Simulation summary

At the harmonic transition-state theory on RPBE//rev-vdW-DF2 level, the reaction MoCp2Cl2* → MoCpCl2* + (Cp)* on Mo(110) precovered with 3.4 C2H5 per nm² (slab area 1.75 × 10⁻¹⁴ cm² per cell) (remark: an adsorbed state may be short-lived; it may split as it lands; only an estimate, as no saddle converged; may be too fast, as any rise to the separated fragments isn't counted) shows a log10 of the forward rate constant in s⁻¹ (200 °C) of 8.1, a log10 of the forward rate constant in s⁻¹ (300 °C) of 9.1 and a log10 of the forward rate constant in s⁻¹ (400 °C) of 9.8.
At the harmonic transition-state theory on RPBE//rev-vdW-DF2 level, the reaction Ru(dmbd)(CO)3* + O* → Ru(CO)3* + CH3C(CH2)C(CH3)CH2O* on Ru(10-15) (dmbd: 2,3-dimethylbutadiene) (remark: the barrier may be far too high, as the path may not begin at the reactant's lowest pose) shows a log10 of the forward rate constant in s⁻¹ (200 °C, per site at unit coverages) of -6.3, a log10 of the forward rate constant in s⁻¹ (300 °C, per site at unit coverages) of -2.8, a log10 of the forward rate constant in s⁻¹ (400 °C, per site at unit coverages) of -0.3 and a log10 of the backward rate constant in s⁻¹ (300 °C, per site at unit coverages) of -4.9.